DFT results

Q: What does DFT-r2SCAN give for Au₇InGa₃Rh₃O₁₄ (R3, No. 146)?
A: The optical dielectric constant calculated with r2SCAN is 8.85.

Q: What does DFT-r2SCAN give for La2GaN3 (C2/c)?
A: The optical dielectric constant calculated with r2SCAN is 7.66.

Q: What does DFT-r2SCAN give for orthorhombic ZnGeN2 (Pna21)?
A: The optical dielectric constant calculated with r2SCAN is 5.52.

Q: What does DFT-r2SCAN give for WMoSe4 (Pmma)?
A: The optical dielectric constant calculated with r2SCAN is 12.56.